Computed values

compound; symmetry; case; method; remark; true shear stress τ at γ = 21% [GPa]; true shear stress τ at γ = 24.5% [GPa]; true shear stress τ at γ = 28% [GPa]; true shear stress τ at γ = 31.5% [GPa]; true shear stress τ at γ = 33.2% [GPa]; true shear stress τ at γ = 35% [GPa]
SiO2; P3121; α-quartz structure, in shear on (10-11) along [-12-10], other stresses relaxed; r²SCAN; the indices depend on the axes' setting, which may be turned 180° about c from the usual one; 12.0; 14.2; 16.4; 18.3; 18.9; 19.3